Simulation summary

Calculations on CuIn4(001) [P4/nbm] (17.3-Å-thick slab) with HSEsol yield a density of electronic states g(E) within roughly 0.2 eV on either side of the Fermi level of 0.396 states/eV per atom.
With optB88-vdW, we obtain for Co_Ir in A15 Cr3Ir (doped with 25% cobalt) a density of electronic states g(E) within roughly 0.4 eV on either side of the Fermi level of 1.370 states/eV per atom.
Calculations on ordered Mg0.25Hg0.25Zn0.5Se [Cm] with r²SCANh+SOC yield a theoretical energy gap of 1.7 eV.
Calculations on AlPt2Y(10-10) [P6_3/mmc] (7.5-Å-thick slab) with r2SCAN meta-GGA (remark: doubtful) yield a density of electronic states g(E) within roughly 0.2 eV on either side of the Fermi level of 0.478 states/eV per atom.
Calculations on F4LiSc [I4_1/a] with DFT (PBEsol) yield a volume of 10 Å³/atom.
Calculations on Au3Ag2Sn3 [P63/mcm] with DFT (PBEsol) yield a volume of 21 Å³/atom.
With r2SCAN meta-GGA, we obtain for NiPtTa4 [I422] a polycrystalline shear wave velocity of 2.545 km/s and a Debye temperature from elastic constants of 332.6 K.
With HSE06 hybrid DFT, we obtain for CsNaTe(100) [P4/nmm] (5.2-Å-thick slab) a specific surface energy of 0.2 J/m².